DFT results

Task: estimate the PBEsol result for SrHfNb2O8 in P-3m1 (on the lattice of SrHfV2O8) (remark: without LO-TO splitting).
Answer: top zone-centre optical mode 1025 cm⁻¹

Q: What does HSE06+D3 give for At2HLu in P6_3/mmc (remark: without LO-TO splitting)?
A: The top zone-centre optical mode is 857 cm⁻¹.

Task: estimate the PBEsol result for As2Ga5N2Sb in R3m (+2% biaxial strain in the (0001) plane, other dimensions held) (remark: doubtful: differences from other cells or methods may come from unequal k-meshes, smearings or other settings; without LO-TO splitting).
Answer: top zone-centre optical mode 584 cm⁻¹

Q: What does PET-OMat-S (machine-learned potential) give for Cu4InSc in F-43m (+0.8% uniaxial strain along [001]) (remark: without LO-TO splitting)?
A: The top zone-centre optical mode is 294 cm⁻¹.

Task: estimate the rVV10 result for S3SbZn in C2/m (remark: without LO-TO splitting).
Answer: top zone-centre optical mode 309 cm⁻¹

Q: What does PBEsol give for MgO3Pt in Cmcm (remark: without LO-TO splitting)?
A: The top zone-centre optical mode is 700 cm⁻¹.

Task: estimate the r2SCAN result for GaNi6Ta in P4/mmm (remark: without LO-TO splitting).
Answer: top zone-centre optical mode 274 cm⁻¹

Task: estimate the HSE06 result for AgCuHf2 in P4mm (remark: without LO-TO splitting).
Answer: top zone-centre optical mode 171 cm⁻¹

Q: What does GFN1-xTB (tight binding) give for cubic titanium disulfide (remark: without LO-TO splitting)?
A: The top zone-centre optical mode is 334 cm⁻¹.

Q: What does r2SCAN give for O6TeW in R-3 (remark: without LO-TO splitting)?
A: The top zone-centre optical mode is 974 cm⁻¹.

Q: What does HSE06 give for Sc4AsSe3 in Cmmm (+2% biaxial strain in the (001) plane) (remark: without LO-TO splitting)?
A: The top zone-centre optical mode is 267 cm⁻¹.

Q: What does PET-OMat-S (machine-learned potential) give for AlMnSi in I4mm (remark: without LO-TO splitting)?
A: The top zone-centre optical mode is 493 cm⁻¹.

Task: estimate the PBEsol result for S2SeTe2Zn5 in I-4m2 (remark: without LO-TO splitting).
Answer: top zone-centre optical mode 295 cm⁻¹

Q: What does r2SCAN give for GeK3Se3 in C2/m (-3.6% biaxial strain in the (010) plane) (remark: without LO-TO splitting)?
A: The top zone-centre optical mode is 307 cm⁻¹.

Q: What does PBEsol give for MoNbSi8W2 in Cmmm (remark: without LO-TO splitting)?
A: The top zone-centre optical mode is 427 cm⁻¹.

Task: estimate the r2SCAN result for Ca2SrHf2O7 in I4/mmm (remark: without LO-TO splitting).
Answer: top zone-centre optical mode 761 cm⁻¹

Task: estimate the PBEsol result for Ga3AlAs4 in P3m1 (remark: without LO-TO splitting).
Answer: top zone-centre optical mode 364 cm⁻¹

Task: estimate the r2SCAN+D3(BJ) result for ZrSn2S2Se4 in C2/m (at 2 GPa) (remark: without LO-TO splitting).
Answer: top zone-centre optical mode 316 cm⁻¹

Task: estimate the PBEsol result for Al3Ge in Fm-3m (remark: without LO-TO splitting).
Answer: top zone-centre optical mode 238 cm⁻¹

Q: What does PBEsol give for RhSi2V2 in P4/mbm (remark: without LO-TO splitting)?
A: The top zone-centre optical mode is 498 cm⁻¹.

Task: estimate the r2SCAN result for In8Mg in I4/mmm (remark: without LO-TO splitting).
Answer: top zone-centre optical mode 154 cm⁻¹

Task: estimate the PET-MAD-S 1.6 (machine-learned potential) result for BeZn4Te5 in I-4m2 (remark: without LO-TO splitting).
Answer: top zone-centre optical mode 441 cm⁻¹

Task: estimate the PBEsol result for 1T-palladium ditelluride (-2.25% uniaxial strain along [0001]) (remark: without LO-TO splitting).
Answer: top zone-centre optical mode 184 cm⁻¹

Q: What does r2SCAN give for Pb4Cd2Se5Te in P-3m1 (+1.5% biaxial strain in the (0001) plane, other dimensions held) (remark: without LO-TO splitting)?
A: The top zone-centre optical mode is 148 cm⁻¹.

Q: What does PBEsol give for InAl5As4Bi2 in P3m1 (remark: without LO-TO splitting)?
A: The top zone-centre optical mode is 344 cm⁻¹.

Task: estimate the PBEsol result for Al2AsSb in P3m1 (remark: without LO-TO splitting).
Answer: top zone-centre optical mode 354 cm⁻¹

Q: What does PBEsol give for NTi3Zn in P6_3/mmc (remark: without LO-TO splitting)?
A: The top zone-centre optical mode is 823 cm⁻¹.

Q: What does r2SCAN give for MgSe in R3m (+1.6% uniaxial strain along [1-100], other dimensions held) (remark: without LO-TO splitting)?
A: The top zone-centre optical mode is 311 cm⁻¹.

Q: What does SevenNet-0 (machine-learned potential) give for GaTi3Zn2 in P4/mmm (remark: without LO-TO splitting)?
A: The top zone-centre optical mode is 227 cm⁻¹.

Task: estimate the SevenNet-l3i5 (machine-learned potential) result for CrVW in I4mm (remark: without LO-TO splitting).
Answer: top zone-centre optical mode 256 cm⁻¹

Task: estimate the SevenNet-0 (machine-learned potential) result for B2BaO6Y in R-3 (on the lattice of BaScB2O6) (remark: without LO-TO splitting).
Answer: top zone-centre optical mode 1126 cm⁻¹

Task: estimate the r2SCAN result for Cs2O2Zn in Ibam (remark: without LO-TO splitting).
Answer: top zone-centre optical mode 469 cm⁻¹